{"formula": "(101) surface of α-cristobalite SiO2 with a single-silanol density of 4.9 nm⁻²", "case": "C atom (in C4H12N, which has no bond to the surface; bonded to 2 H, N and C; one of 2 alike) of reacted HNEt2 (turned into C4H12N (with H from the slab, with no bond to the surface)), adsorbed at a surface density of 0.61 × 10¹⁴ per cm²", "xc": "HSE06 ΔSCF on r2SCAN+rVV10 geometries", "remark": "not checked against measurements; other products may be lower", "core-level C 1s binding-energy shift (relative to C bonded to 2 H, N and C in gaseous HNEt2) [eV]": 0.81}
{"formula": "InGaZnO4 (amorphous, bare surface)", "case": "surface Ga atom (bonded to 4 O, and to O of the adsorbate; 2.2 Å below the adsorbate-free surface's top heavy atom) beside intact adsorbed RuO4, adsorbed at a surface density of 0.86 × 10¹⁴ per cm²", "xc": "PBEsol ΔSCF on r2SCAN+rVV10 geometries", "remark": "its lab check passed, but had no case like this; one small patch, and a learned potential made the glass; its calibration, in a metal, may not carry over", "Ga 2p3/2 binding energy (referenced to the vacuum level of the adsorbate-free surface, calibrated to one measured line) [eV]": 1123.32}